We ran transition-state theory on r2SCAN+rVV10 (no better than guessing on published processes) on the initial uptake of AlCl3 with no inhibitor on Cu(111) (bare) versus SiOCH, represented by methylated amorphous SiO2 with 2.8 Si–CH3 and 1.4 OH per nm² (precursor pressure at the surface 10 Pa) (remark: this method missed its lab check on sticking probabilities; first steps on ideal surfaces, not a film's selectivity; one patch of a glass that a learned potential made; the limits are for a further step that takes 1 s or no time; the slab may have a lower form; this approach missed its lab check on selectivity; uptake on Cu(111) may be too high) and found that its log10 uptake-rate ratio, Cu(111) over SiOCH, at 250 °C (lower bound) is -1.7, its log10 uptake-rate ratio, Cu(111) over SiOCH, at 350 °C (lower bound) is -3.8, its maximum log10 ratio of uptake rates, Cu(111) over SiOCH, at 250 °C (upper bound) is 0.0 and its maximum log10 ratio of uptake rates, Cu(111) over SiOCH, at 350 °C (upper bound) is 0.1.